## shorted capacitor of polar (Pca21) ZrO2 (001) on Ti-ended TiN(111) and under Mo(110), 8 cation planes thick, rock-salt TiN and bcc Mo strained to fit the film, abrupt single-domain model, polarization counted from cubic fluorite, polarized toward the top interface, at the interface that the polarization points away from
r2SCAN+rVV10 results
remark: not checked against measurements
distance from the film's outermost cations to the electrode's first plane: 2.82 Å
buckling of the electrode's first plane: 0.16 Å
Bader charge of the nearer half of the electrode: 6.06 e/nm²
mean Bader charge of the film's outermost O: -1.41 e
greatest height of the film's O beyond its outermost cations: 1.68 Å

## a shorted capacitor of tetragonal (P4mm) PbZr0.5Ti0.5O3 (001) between Ir(001) electrodes, 16 cation planes thick, ending in (Zr,Ti)O2 below and PbO above, ordered alloy, fcc Ir strained to fit the film, abrupt single-domain model, polarized toward the top interface, at the interface that the polarization points away from
r2SCAN+rVV10 results
remark: not checked against measurements
distance from the film's outermost cations to the electrode's first plane: 2.35 Å
buckling of the electrode's first plane: 0.00 Å
Bader charge of the nearer half of the electrode: 1.77 e/nm²
mean Bader charge of the film's outermost O: -1.14 e
greatest height of the film's O beyond its outermost cations: 0.32 Å

## polar o-phase (Pca21) Hf0.5Zr0.5O2 (001) layer between two grounded Si-terminated CoSi2 (001) contacts, 8 cation planes thick, ordered alloy, fluorite-type CoSi2 strained to fit the film, abrupt single-domain model, polarization counted from cubic fluorite, with 1/2 F added for each outermost cation at its top interface, polarized toward the top interface, at the interface that the polarization points toward
r2SCAN+rVV10 results
remark: not checked against measurements; the electrode is strained by up to 5.1%
distance from the film's outermost cations to the electrode's first plane: 2.63 Å
buckling of the electrode's first plane: 0.29 Å
Bader charge of the nearer half of the electrode: 3.07 e/nm²
mean Bader charge of the film's outermost F: -0.81 e
mean Bader charge of the film's outermost O: -1.48 e
greatest height of the film's F beyond its outermost cations: -0.08 Å

## metal-ferroelectric-metal stack of (001)-oriented P4mm PbZr0.5Ti0.5O3 and Ag(001) electrodes at zero bias, 16 cation planes thick, ending in (Zr,Ti)O2 below and PbO above, ordered alloy, fcc Ag strained to fit the film, single domain, polarized toward the top interface, at the interface that the polarization points away from
r2SCAN+rVV10 results
remark: not checked against measurements
distance from the film's outermost cations to the electrode's first plane: 2.58 Å
buckling of the electrode's first plane: 0.00 Å
Bader charge of the nearer half of the electrode: 2.28 e/nm²
mean Bader charge of the film's outermost O: -1.22 e
greatest height of the film's O beyond its outermost cations: 0.38 Å